ωB97M-V/SMD//B3LYP-D4 with no outer waters run on the aqueous conversion of [Cu(C4H4O6)(H2O)2]⁻ (roughly seesaw, singlet, ligand bound by 2 alcohol OH, protonated at coordinated alcohol O ×2) to [Cu(C4H4O6)(H2O)]⁻ (T-shaped, singlet, ligand bound by 1 alcohol OH and 1 carboxyl O, protonated at alcohol O and coordinated alcohol O), balanced by liquid water; ligand, in any protonation state: L-tartrate (remark: not checked against measurements) finished: ΔG⦵ at 25 °C = -7.5 kJ/mol
LC-ωPBE-D3(BJ)/SMD//B3LYP-D4 with no outer waters run on aqueous conversion of [CrF(H2O)5]⁺ (octahedral, quintet) to [CrF(H2O)3]⁺ (square planar, quintet), atom balance closed with H2O(liq) (remark: not checked against measurements) finished: ΔG⦵ at 25 °C = -7.2 kJ/mol
ωB97M-V/SMD//B3LYP-D4 with no outer waters run on aqueous conversion of [Ni(C2H4NO2)(H2O)4]⁺ (octahedral, triplet, ligand bound by 1 O on N and 1 carbonyl O, protonated at amide N) to [Ni(C2H4NO2)(H2O)3]⁺ (square pyramidal, triplet, ligand bound by 1 O on N and 1 carbonyl O, protonated at amide N), balanced by liquid water; ligand, in any protonation state: acetohydroxamate (remark: not checked against measurements; a structure keeps a stray imaginary mode) finished: ΔG⦵ at 25 °C = 20.7 kJ/mol
PBE0-D3(BJ)/SMD//B3LYP-D4 with no outer waters run on aqueous conversion of [Cu(C4H4NO2)(H2O)4]⁺ (square pyramidal, doublet, ligand bound by 1 amide N) to [Cu(C4H4NO2)(H2O)5]⁺ (octahedral, doublet, ligand bound by 1 amide N), balanced by liquid water; ligand, in any protonation state: succinimidate (remark: not checked against measurements) finished: ΔG⦵ at 25 °C = 6.6 kJ/mol
LC-ωPBE-D3(BJ)/SMD//B3LYP-D4 with no outer waters run on aqueous conversion of [Zr(C3H2O4)2(H2O)4] (square antiprismatic, singlet, ligand bound by 4 carboxyl O) to [Zr(C3H2O4)2(H2O)3] (capped trigonal prismatic, singlet, ligand bound by 4 carboxyl O), balanced by liquid water; ligand, in any protonation state: malonate (remark: not checked against measurements) finished: ΔG⦵ at 25 °C = -10.4 kJ/mol
r²SCAN-D4/SMD//B3LYP-D4 with no outer waters run on the aqueous conversion of [Ag(C2H4NO2)(H2O)3] (distorted seesaw, singlet, ligand bound by 1 amine N) to [Ag(C2H4NO2)(H2O)2] (T-shaped, singlet, ligand bound by 1 amine N), balanced by liquid water; ligand, in any protonation state: glycinate (remark: not checked against measurements) finished: ΔG⦵ at 25 °C = 2.3 kJ/mol
PBE0-D3(BJ)/SMD//B3LYP-D4 with no outer waters run on the aqueous conversion of [BiCl(OH)(H2O)4]⁺ (pentagonal pyramidal, singlet) to [BiCl(OH)(H2O)3]⁺ (square pyramidal, singlet), balanced by liquid water (remark: not checked against measurements) finished: ΔG⦵ at 25 °C = -10.6 kJ/mol
LC-ωPBE-D3(BJ)/SMD//B3LYP-D4 with no outer waters run on aqueous conversion of [TiF4(H2O)2]⁻ (octahedral, doublet) to [TiF4(H2O)]⁻ (trigonal bipyramidal, doublet), atom balance closed with H2O(liq) (remark: not checked against measurements) finished: ΔG⦵ at 25 °C = 7.5 kJ/mol
r²SCAN-D4/SMD//B3LYP-D4 with no outer waters run on the aqueous conversion of [Zn(C3H3NS)(H2O)5]²⁺ (octahedral, singlet, ligand bound by 1 ring N) to [Zn(C3H3NS)(H2O)4]²⁺ (trigonal bipyramidal, singlet, ligand bound by 1 ring N), balanced by liquid water; ligand, in any protonation state: thiazole (remark: not checked against measurements) finished: ΔG⦵ at 25 °C = 13.8 kJ/mol
r²SCAN-D4/SMD//B3LYP-D4 with no outer waters run on the aqueous conversion of [TaO(C2H4NO2)2(OH)(H2O)] (distorted pentagonal bipyramidal, singlet, ligand bound by 2 amine N and 2 carboxyl O) to [TaO(C2H4NO2)2(OH)] (octahedral, singlet, ligand bound by 2 amine N and 2 carboxyl O), balanced by liquid water; ligand, in any protonation state: glycinate (remark: not checked against measurements) finished: ΔG⦵ at 25 °C = 14.1 kJ/mol
LC-ωPBE-D3(BJ)/SMD//B3LYP-D4 with no outer waters run on the aqueous conversion of [MoF2(OH)2(H2O)2] (distorted octahedral, triplet) to [MoF2(OH)2(H2O)] (trigonal bipyramidal, triplet), balanced by liquid water (remark: not checked against measurements) finished: ΔG⦵ at 25 °C = 4.1 kJ/mol
ωB97M-V/SMD//B3LYP-D4 with 12 explicit outer waters and a learned potential's vibrations run on aqueous conversion of [Cu(NO3)(H2O)3] (tetrahedral, singlet, ligand bound by 1 O) to [Cu(NO3)(H2O)] (linear, singlet, ligand bound by 1 O), balanced by liquid water; ligand, in any protonation state: nitrate (remark: not checked against measurements; unsure by about 10 kJ/mol) finished: ΔG⦵ at 25 °C = 8.0 kJ/mol